Simulation summary

BaPdAgSb₂ (Cmme, orthorhombic), Ge incorporated on the Sb sublattice (4-fold site), site fraction 1/12 / DFT (PBEsol) / density of states within about 0.4 eV of the Fermi energy 0.364 states/eV per atom
MgTiTa₂O₈ (C2, monoclinic), Nb incorporated on the Ti sublattice, site fraction 1/4 / r2SCAN+D3(BJ) (remark: doubtful: differences from other cells or methods may come from unequal k-meshes, smearings or other settings) / largest atomic spin magnetic moment 0.480 μ_B
ordered GaP₀.₈₇₅As₀.₁₂₅ (P3m1, trigonal), neutral P monovacancy (site 6 of 7), supercell size: 48 atoms / hybrid DFT (HSE06) / theoretical electronic gap between occupied and empty levels 0.000 eV / net spin magnetic moment per cell 1 μ_B / largest atomic spin magnetic moment 0.124 μ_B
MnCo₂Ge (Fm-3m, cubic), Nb incorporated on the Mn sublattice, site fraction 1/8 / DFT (PBEsol) / density of states within about 0.4 eV of the Fermi energy 0.442 states/eV per atom / near-EF spin polarization 29.65 % / net spin magnetic moment per cell 38 μ_B / largest atomic spin magnetic moment 3.096 μ_B